Calculated properties

We ran DFT-r2SCAN on HfTi₂Ni₃PdAs₄ (Pm, monoclinic) (at 300 kelvin) (remark: metallic, and in good metals electrons carry most of the heat; the lattice part leaves out scattering by electrons, so may be too high) and found that its lattice thermal conductivity κL of an individual 100 nm crystallite along the a axis is 2.0 W/m-K, its single-grain lattice thermal conductivity κl (b axis, 100 nm grain) is 3.3 W/m-K and its intragranular κ_lat along the c axis (grain size 100 nm) is 2.7 W/m-K.
We ran r²SCAN+rVV10 on Sr₂Ca₂Bi₂O (I4/mmm, tetragonal) (at 300 kelvin) and found that its lattice thermal conductivity κL in the a direction is 4.0 W/m-K, its b-direction phonon thermal conductivity kph is 4.0 W/m-K and its lattice thermal conductivity along the c axis is 1.4 W/m-K.